First-principles data

Co3Fe2Ge [P-3m1] by r2SCAN → rms thermal displacement of Fe atoms parallel to c at 298 K 0.061 Å, 298 K rms displacement ⟨u_⊥c²⟩^(1/2) of iron atoms 0.060 Å, rms thermal displacement of Co atoms parallel to c at 298 K 0.062 Å, 298 K rms displacement ⟨u_⊥c²⟩^(1/2) of cobalt atoms 0.061 Å, rms thermal displacement of Ge atoms parallel to c at 298 K 0.064 Å, 298 K rms displacement ⟨u_⊥c²⟩^(1/2) of germanium atoms 0.063 Å
Bi3Ca5F [I4/mcm] by r2SCAN+rVV10 → rms thermal displacement of Ca atoms parallel to c at 298 K 0.116 Å, 298 K rms displacement ⟨u_⊥c²⟩^(1/2) of calcium atoms 0.119 Å, rms thermal displacement of Bi atoms parallel to c at 298 K 0.108 Å, 298 K rms displacement ⟨u_⊥c²⟩^(1/2) of bismuth atoms 0.101 Å, rms thermal displacement of F atoms parallel to c at 298 K 0.096 Å, 298 K rms displacement ⟨u_⊥c²⟩^(1/2) of fluorine atoms 0.113 Å
AsTe3V3 [P6_3/m] by r2SCAN → rms thermal displacement of V atoms parallel to c at 298 K 0.087 Å, 298 K rms displacement ⟨u_⊥c²⟩^(1/2) of vanadium atoms 0.080 Å, rms thermal displacement of As atoms parallel to c at 298 K 0.063 Å, 298 K rms displacement ⟨u_⊥c²⟩^(1/2) of arsenic atoms 0.092 Å, rms thermal displacement of Te atoms parallel to c at 298 K 0.081 Å, 298 K rms displacement ⟨u_⊥c²⟩^(1/2) of tellurium atoms 0.085 Å
Cu3O2F2 [P21/c] by r2SCAN → root-mean-square displacement of fluorine atoms along a at 298 K 0.111 Å, b-axis RMS displacement of F at 298 K 0.128 Å, rms thermal displacement of F atoms parallel to c at 298 K 0.103 Å
Na2O4Pd3 [Immm] by r2SCAN → root-mean-square displacement of sodium atoms along a at 298 K 0.092 Å, b-axis RMS displacement of Na at 298 K 0.102 Å, rms thermal displacement of Na atoms parallel to c at 298 K 0.110 Å, root-mean-square displacement of palladium atoms along a at 298 K 0.063 Å, b-axis RMS displacement of Pd at 298 K 0.063 Å, rms thermal displacement of Pd atoms parallel to c at 298 K 0.080 Å
NiSiV [Pnma] by r2SCAN → root-mean-square displacement of silicon atoms along a at 298 K 0.065 Å, b-axis RMS displacement of Si at 298 K 0.061 Å, rms thermal displacement of Si atoms parallel to c at 298 K 0.064 Å
GePdS2Se [C2/m] by r2SCAN+rVV10 → root-mean-square displacement of palladium atoms along a at 298 K 0.132 Å, b-axis RMS displacement of Pd at 298 K 0.084 Å, rms thermal displacement of Pd atoms parallel to c at 298 K 0.104 Å, root-mean-square displacement of germanium atoms along a at 298 K 0.137 Å, b-axis RMS displacement of Ge at 298 K 0.086 Å, rms thermal displacement of Ge atoms parallel to c at 298 K 0.109 Å
B33 HfPt by r2SCAN → root-mean-square displacement of hafnium atoms along a at 298 K 0.064 Å, b-axis RMS displacement of Hf at 298 K 0.066 Å, rms thermal displacement of Hf atoms parallel to c at 298 K 0.076 Å, root-mean-square displacement of platinum atoms along a at 298 K 0.088 Å, b-axis RMS displacement of Pt at 298 K 0.065 Å, rms thermal displacement of Pt atoms parallel to c at 298 K 0.062 Å
4H-Se2Sn by r2SCAN+rVV10 → rms thermal displacement of Sn atoms parallel to c at 298 K 0.146 Å, 298 K rms displacement ⟨u_⊥c²⟩^(1/2) of tin atoms 0.087 Å, rms thermal displacement of Se atoms parallel to c at 298 K 0.124 Å, 298 K rms displacement ⟨u_⊥c²⟩^(1/2) of selenium atoms 0.101 Å
InO4P [Pnma] by r2SCAN → root-mean-square displacement of indium atoms along a at 298 K 0.083 Å, b-axis RMS displacement of In at 298 K 0.066 Å, rms thermal displacement of In atoms parallel to c at 298 K 0.085 Å, root-mean-square displacement of phosphorus atoms along a at 298 K 0.063 Å, b-axis RMS displacement of P at 298 K 0.070 Å, rms thermal displacement of P atoms parallel to c at 298 K 0.066 Å
O5SSn2 [P-42_1c] by r2SCAN → rms thermal displacement of Sn atoms parallel to c at 298 K 0.113 Å, 298 K rms displacement ⟨u_⊥c²⟩^(1/2) of tin atoms 0.126 Å, rms thermal displacement of S atoms parallel to c at 298 K 0.103 Å, 298 K rms displacement ⟨u_⊥c²⟩^(1/2) of sulfur atoms 0.118 Å, rms thermal displacement of O atoms parallel to c at 298 K 0.136 Å, 298 K rms displacement ⟨u_⊥c²⟩^(1/2) of oxygen atoms 0.143 Å
Cu2MgO3 [Pmmn] by r2SCAN → root-mean-square displacement of copper atoms along a at 298 K 0.062 Å, b-axis RMS displacement of Cu at 298 K 0.073 Å, rms thermal displacement of Cu atoms parallel to c at 298 K 0.089 Å, root-mean-square displacement of magnesium atoms along a at 298 K 0.064 Å, b-axis RMS displacement of Mg at 298 K 0.081 Å, rms thermal displacement of Mg atoms parallel to c at 298 K 0.077 Å